Simulation summary

| formula | symmetry | system | method | remark | result | measured |
|---|---|---|---|---|---|---|
| Zr3GaN | Cmcm | - | HSE06 | - | theoretical band gap 0.0 eV | - |
| ordered Ba0.5Ca0.5 | P4/mmm | - | HISS | - | density of states within about 0.2 eV of the Fermi level 1.405 states/eV per atom; mean Fermi velocity 2.636 10⁵ m/s | - |
| LuHOSe | P21/m | - | MACE-MPA-0+D3(BJ) (machine-learned potential) | - | volume 15 Å³ per atom | - |
| VRu2 | Immm | in the unit cell of VNi2 | LDA | - | density of states within about 0.2 eV of the Fermi level 1.118 states/eV per atom; mean Fermi velocity 4.299 10⁵ m/s | - |
| GaAs | - | +3.6% strain applied along the [111] axis | r²SCAN | - | lattice constant a 5.715 Å; density 5.153 g/cm³; mean distance to the nearest neighbour 2.462 Å; shortest distance from As to its first shell of neighbours 2.462 Å; longest distance from As to its first shell of neighbours 2.513 Å; mean transverse strain -0.558 % | unstrained GaAs (F-43m): density 5.32 g/cm³ (semi-insulating); unstrained GaAs (zincblende, F-43m): a = 5.653 Å (300 K) |
| BaTi2O5 | C2 | - | r²SCAN | - | lowest optical phonon at the zone centre (negative if imaginary) 73.36 cm⁻¹ | - |
| ordered Ba0.5Sr0.5Ir2Ge2 | Cmmm | - | r²SCAN | - | elastic Debye temperature 285.6 K | - |
| MnCd3O4 | Pmmm | in the unit cell of MgCd3O4 | PBEsol+DMFT | - | largest lasting moment of a d shell in the paramagnet 4.853 μB; largest instantaneous moment of a d shell 4.867 μB | - |
| Ba4PCl5 | Immm | - | PBEsol | doubtful | hole mass (harmonic mean over directions) 2.320 m_e | - |
| TiMoSi2C4 | P3m1 | - | HSE06 | - | density of states within about 0.2 eV of the Fermi level 0.136 states/eV per atom; shear modulus (Hill average) 93.28 GPa; Young's modulus (Hill average) 244.3 GPa; elastic constant C11 373.0 GPa; elastic constant C12 150.8 GPa; elastic constant C13 125.1 GPa | - |
| ordered Cs2ZnSn0.5Si0.5 | Amm2 | - | PBEsol | - | lowest optical phonon at the zone centre (negative if imaginary) 31.84 cm⁻¹ | - |
| ordered Mg0.5Hg0.5SnAs2 | I-4 | - | PET-OMat-S (machine-learned potential) | - | elastic constant C44 28.84 GPa; Poisson's ratio (Hill average) 0.294; longitudinal speed of sound in a polycrystal 3.671 km/s; transverse speed of sound in a polycrystal 1.981 km/s; elastic Debye temperature 213.8 K | - |
| MgCd2Zn2S5 | Imm2 | +1% biaxial strain in the (001) plane | HSE06 | - | longest distance from Cd to its first shell of neighbours 2.537 Å; strain normal to the (001) plane -1.309 % | - |
| ordered InP0.2Sb0.8 | R3m | +1.5% (0001) biaxial strain | MACE-MPA-0 (machine-learned potential) | - | energy relative to the unstrained cell 4.180 meV/atom; mean in-plane stress, positive in tension 1.289 GPa | - |
| ordered CaZnS1.5Se0.5 | Pm | - | HISS+SOC | - | theoretical band gap 3.0 eV | - |
| Hf4N2AsSb | P-6m2 | - | PBEsol | - | elastic constant C33 302.2 GPa; elastic constant C44 139.0 GPa; Poisson's ratio (Hill average) 0.301; longitudinal speed of sound in a polycrystal 4.832 km/s; transverse speed of sound in a polycrystal 2.577 km/s; elastic Debye temperature 342.5 K | - |
| MgGa2SiN4 | I-42m | -1.5% (001) biaxial strain | r²SCAN | - | energy relative to the unstrained cell 3.963 meV/atom; mean in-plane stress, positive in tension -3.787 GPa | - |
| HfZr2Pt3Ga3 | Amm2 | - | PET-OMAD-S (machine-learned potential) | - | bulk modulus 157 GPa | - |
| Cs2H2FI3 | Fmm2 | - | LDA | - | hole mass (harmonic mean over directions) 0.647 m_e | - |
| Nb2Te | P4/nmm | - | HSE06+D3(BJ) | - | density of states within about 0.4 eV of the Fermi level 0.485 states/eV per atom | - |
| Li2InCl3 | Immm | - | r2SCAN+SOC | - | volume 22 Å³ per atom | - |
| wurtzite MgSe | P63mc | - | ωB97X | - | theoretical band gap 8.0 eV | MgSe (zincblende, F-43m): band gap 4.0 eV |
| Sc2TaAsO8 | Cmmm | - | PBEsol | doubtful | mean electronic relative permittivity 5.247; long-wavelength refractive index (mean over directions) 2.291 | - |
| Cu2MgSiS4 | Pc | - | HSE06 | without LO-TO splitting | highest zone-center phonon frequency 530 cm⁻¹ | - |
| Y2GeSi2 | Immm | - | LDA | - | formation energy -0.8 eV per atom | - |
| TiWCu | I4mm | in the unit cell of TiWAl | r²SCAN | - | density of states within about 0.2 eV of the Fermi level 0.999 states/eV per atom; mean Fermi velocity 2.780 10⁵ m/s; Drude plasma energy (mean over directions) 4.041 eV; Drude plasma energy (in the basal plane) 4.239 eV; Drude plasma energy (along c) 3.612 eV; resistivity times mean free path, ρλ (mean over directions) 10.55 10⁻¹⁶ Ω m² | - |
| W2S3Te | P3m1 | -1% uniaxial strain along [11-20] | r2SCAN+D3(BJ) | without LO-TO splitting | highest zone-center phonon frequency 429 cm⁻¹ | - |
| CsKRbBiF6 | R3 | - | rMS-RPBEl | - | volume 24 Å³ per atom | - |
| CrB-type YGe | - | +1.6% biaxial strain parallel to (001), zero out-of-plane strain | LDA | - | density of states within about 0.2 eV of the Fermi level 0.486 states/eV per atom; mean Fermi velocity 4.638 10⁵ m/s; energy relative to the unstrained cell 6.941 meV/atom; mean in-plane stress, positive in tension 3.403 GPa | - |
| Zn5Se2Te3 | R3m | - | LDA | - | hole mass (harmonic mean over directions) 0.216 m_e | - |
| B2 CoSi | - | +1% strain applied along the [001] axis | HSE12s | - | lowest optical phonon at the zone centre (negative if imaginary) 271.9 cm⁻¹ | - |
| PbSi3CGe3 | Pmm2 | +3.6% biaxial strain parallel to (100), zero out-of-plane strain | PBEsol | - | density of states within about 0.2 eV of the Fermi level 0.045 states/eV per atom; energy relative to the unstrained cell 29.92 meV/atom; mean in-plane stress, positive in tension 5.997 GPa | - |